Computed values

## CV2 in P-3m1, No. 164
WC results
density of states within about 0.4 eV of the Fermi level: 0.629 states/eV per atom

## ordered PbS0.5Se0.125Te0.375 in P-1, No. 2, Se_{Pb}^× (site 1 of 4), supercell of 32 atoms
r²SCAN results
mean outward shift of the defect site's first shell of neighbours: 0.044 Å
largest shift of a host atom: 0.364 Å

## beta-strontium carbodiimide, (10-10)-oriented surface, 6.8 Å thin film
r2SCAN+SOC results
remark: doubtful: it includes the strain energy of another functional's geometry
surface energy: 0.91 J/m²

## Ti5Nb4 in Fmmm, No. 69
r2SCAN+D3(BJ) results
volume: 17.1 Å³ per atom

## ordered LaP0.8As0.2 in Immm, No. 71, (100)-oriented surface, 8.5 Å thin film
HISS+SOC results
calculated smallest direct gap: 0.794 eV

## monoclinic indium orthotantalate, Ir_{Ta}, 1 of 4 replaced
r²SCAN results
net spin moment of the cell: 2 μB

## PdSn in P6_3/mmc, No. 194
r²SCAN results
lattice constant a: 4.093 Å
lattice constant c: 5.546 Å
density: 9.294 g/cm³
mean distance to the nearest neighbour: 2.740 Å
shortest distance between two atoms: 2.740 Å

## lead diselenide (PbSe2) in Pa-3, No. 205, Cl_{Se}, 1 of 16 replaced
r²SCAN results
lattice constant a: 7.211 Å
mean distance from the doped site to its nearest neighbour: 2.891 Å
change in volume per atom: -0.790 %

## dititanium carbide (Ti2C) in I4_1/amd, No. 141, Zn_{Ti}, 1 of 16 replaced
rMS-RPBEl results
remark: doubtful: it includes the strain energy of another functional's geometry
substitution energy: 2.46 eV

## diyttrium triselenide (Y2Se3) in C2/m, No. 12, V_{Se}^× (site 2 of 2), supercell of 30 atoms
DD-RSH-CAM results
remark: doubtful: the moment doesn't fit the electron count, so bands are partly filled on this k-mesh
calculated widest gap near the Fermi level: 1.159 eV
calculated gap between filled and empty levels: 0.000 eV
net spin moment of the cell: 1.5 μB
largest spin moment on one atom: 0.125 μB

## In2Sb4Te9 in Cm, No. 8, 2D slab, N = 2 layers
vdW-DF results
remark: doubtful
ionization potential: 5.05 eV

## ScZrZn2 in Fm-3m, No. 225, (110)-oriented surface, 9.3 Å thin film
HSE12s+SOC results
remark: doubtful: it includes the strain energy of another functional's geometry
surface energy: 1.60 J/m²

## Ta2NbRu2Cu in P4mm, No. 99, (110)-oriented surface, 8.5 Å thin film
DFT-LDA results
remark: doubtful: it includes the strain energy of another functional's geometry
surface energy: 2.63 J/m²

## Pd2Ni3 in R-3m, No. 166, (10-11)-oriented surface, 4.5 Å thin film
r2SCAN+rVV10 results
work function: 4.84 eV

## KNaSn2Cl6 in R3, neutral Na-on-Sn antisite (6-fold site), 30-atom cell
DFT-LDA results
net spin moment of the cell: 1 μB
largest spin moment on one atom: 0.358 μB

## CaMgSc4O8 in R3m, No. 160, V_{O}^× (next to 4 Sc), 28-atom simulation cell, with respect to the elemental phases
HSE results
defect formation energy: 6.84 eV